ωB97M-V//ωB97X-D3(BJ) run on gaseous WS, name: tungsten monosulfide (remark: a ground state's spin is unsure) finished: W 6s share of the orbital emptied by vertical ionization = 76 %, W 5d share of the orbital emptied by vertical ionization = 20 %, root-mean-square radius of the orbital emptied by vertical ionization = 1.8 Å
HSE06 hybrid DFT run on hafnon (hafnium(IV) silicate), Ti-for-Hf substitution, in its lowest form at each charge (remark: the supercell may bias an open shell's anisotropy; not checked against measurements) finished: transition level above the valence band top at a hydrostatic volume change of -1.5% (-1/-2) = 6.525 eV, transition level above the valence band top at a hydrostatic volume change of +1.5% (-1/-2) = 6.203 eV, transition level above the valence band top at -2% biaxial strain in the (001) plane (-1/-2) = 6.584 eV, transition level above the valence band top at +2% biaxial strain in the (001) plane (-1/-2) = 6.141 eV, transition level above the valence band top at -1% strain under uniaxial stress along [100] in the most favourable orientation (-1/-2) = 6.400 eV, transition level above the valence band top at +1% strain under uniaxial stress along [100] in the most favourable orientation (-1/-2) = 6.297 eV
CCSD(T)//ωB97X-D3(BJ) run on the gas-phase oxidative addition Pt(CH2CHCH2)2 + NH3 → PtH(CH2CHCH2)2(NH2) (remark: the same calculation in ωB97M-V missed its lab check on activation energies; its basis overbinds saddles with such heavy atoms, so the barrier is probably too low) finished: activation enthalpy at 298 K (from separated reactants, singlet path) = 169.1 kJ/mol
r²SCAN+rVV10 run on a free-standing (101) film of 5 cation layers cut from tetragonal (P42/nmc) Hf0.5Zr0.5O2, indexed on a 3.6 × 3.6 × 5.2 Å cell, Hf and Zr in alternate planes, at -3% biaxial strain, bare (remark: not checked against measurements) finished: in-plane stress along the cell's 6.95 Å edge (of the equally strained bulk crystal, positive if tensile) = -0.81 GPa, in-plane stress perpendicular to the cell's 6.95 Å edge (of the equally strained bulk crystal, positive if tensile) = 4.93 GPa, in-plane shear stress magnitude along the cell's 6.95 Å edge (of the equally strained bulk crystal) = 0.01 GPa, surface stress along the cell's 6.95 Å edge (positive if tensile) = 0.44 N/m, surface stress perpendicular to the cell's 6.95 Å edge (positive if tensile) = -2.37 N/m, magnitude of the shear surface stress along the cell's 6.95 Å edge = 0.01 N/m